Simulation summary

| crystal | symmetry | case | functional | result |
|---|---|---|---|---|
| AuCu₅CsP₂ | P4/nmm | - | r2SCAN meta-GGA | enthalpy of formation -0.2 eV/atom |
| β-manganese monosulfide | F4̄3m | - | r2SCAN meta-GGA | net magnetic moment μ 0.0 Bohr magnetons per atom |
| AlVFe₂ | R3m | - | r2SCAN meta-GGA | enthalpy of formation -0.2 eV/atom |
| platinum digermanide | Pnnm | - | r2SCAN meta-GGA | enthalpy of formation -0.3 eV/atom |
| Fe3Pt | Pm-3n | (310) surface | r2SCAN+rVV10 | surface energy σ 2.6 J/m2 |
| ScSrBaO₃Cl | P4̄2₁m | lanthanum-for-strontium substitution | the study of a defect (r2SCAN, against HSE06's band edges, with one trapped carrier's self-interaction removed) | E_form (mid-gap Fermi level, growth conditions favoring the defect) -1.18 eV |
| Y₃CsF₁₀ | Fm3̄m | - | r2SCAN+rVV10 | mass density 4.98 g/cm3; E_hull (compound itself excluded from the hull) 6 meV atom⁻¹; cohesive energy per atom 5.97 eV/atom |
| RuCoScSi | F4̄3m | compare: mixture | RPBE | volume calculated with the RPBE functional 13.70 Å³/atom; RPBE enthalpy of formation ΔHf at 0 K -0.597 eV/atom |
| magnesium indium telluride | P4̄2c | - | HSE06 hybrid DFT | calculated min. direct gap 1.62 eV |
| In₁₃GdSe₂₁ | P3 | - | r2SCAN+rVV10 | mass density 5.95 g/cm3; E_hull (compound itself excluded from the hull) 30 meV atom⁻¹; cohesive energy per atom 3.48 eV/atom |
| AlPtNi₄Co₄(131) surface | Cmmm | - | r2SCAN meta-GGA | surface energy σ 2.2 J/m2 |
| Pt₄Cs | P6₃/mmc | - | r2SCAN meta-GGA | enthalpy of formation 0.0 eV/atom |
| Mg₁₅Te₄Se₁₁ | P2₁ | - | r2SCAN meta-GGA | G-modulus 16 GPa; E-modulus 43 GPa |
| ReW₇InSr₂₃N₃₂ | Cm | - | r2SCANh | net magnetic moment μ 0.0 Bohr magnetons per atom |
| rock salt caesium fluoride(100) surface | - | against: Si | band alignment (HSE06, as a correction to r2SCAN+rVV10) | HSE06 conduction band offset at the most stable surface relative to Si 4.86 eV; HSE06 hole injection barrier from silicon at the most stable surface 1.38 eV; HSE06 limiting injection barrier from Si 1.38 eV |
| tantalum digermanide | P6₂22 | dilute Mo impurity | r2SCAN meta-GGA | ΔH_sol(Mo on Ta site) -0.16 eV; heat of solution of molybdenum on the tantalum sublattice at the solubility limit 0.27 eV; volume change per Mo atom substituting for Ta -2.6 Å³; Mo–vacancy binding energy for Mo on the Ta site 0.12 eV |